Calculated properties

Compound, Space group, System, Theory, Remark, Swap energy ΔE_swap for two nearby atoms [eV]
Mn2ZnS4, Fd-3m, "Mn_Zn–Zn_Mn double antisite, charge: 0", DFT-r2SCAN, -, 0.60
Rh4Mg8B, Fd-3m, "Mg_Rh–Rh_Mg double antisite, charge: 0", DFT-r2SCAN, -, 2.19
NiP4O11, P21/c, "O_P–P_O double antisite, charge: 0", r2SCAN+U, "ends as another defect, in which an exchanged atom lies far from the site that it was given", 7.50
zinc-blende GaN, F-43m, "Ga_N–N_Ga double antisite, charge: 0", DFT-r2SCAN, -, 14.98
RhMo3B3, Cmcm, "Mo_Rh–Rh_Mo double antisite, charge: 0", DFT-r2SCAN, -, 1.43
8H-ZnS, P63mc, "S and Zn on each other's sites, charge: 0", DFT-r2SCAN, "ends as another defect, in which an exchanged atom lies far from the site that it was given", 7.37
ScRhIrSi2, I-4m2, "Ir and Rh on each other's sites, charge: 0", DFT-r2SCAN, -, 0.03
CaLa2Cu2O6, I4/mmm, "Ca and La on each other's sites, charge: 0", DFT-r2SCAN, -, 0.61